Q: What does one-shot HSE06 on r2SCAN+rVV10 orbitals and geometries give for a free-standing (101) film of 6 cation layers cut from tetragonal (P42/nmc) Hf0.5Zr0.5O2 (indexed on a 3.6 × 3.6 × 5.2 Å cell, Hf and Zr in alternate planes, 1×2 cell, bare, doped with 1 Si for Hf per 90 Å² cell, dopants in the second cation layer at the face with the lower vacuum level before doping) (remark: the same calculation in r2SCAN+rVV10 missed its lab check)?
A: The segregation energy from the film's middle (negative if favorable) is -0.154 eV per Si.

Task: estimate the r2SCAN on r2SCAN+rVV10 geometries result for a free-standing (0001) film of 6 cation layers cut from hexagonal (P-3m1) La2O3 (indexed on a 3.9 × 3.9 × 6.1 Å cell, 2×2 cell, bare, doped with 1 Si for La and 1 N for O per 53 Å² cell, dopants in the outermost cation layer) (remark: the same calculation in r2SCAN+rVV10 missed its lab check; includes a lasting rearrangement of the host).
Answer: segregation energy from the film's middle (negative if favorable) -1.641 eV per Si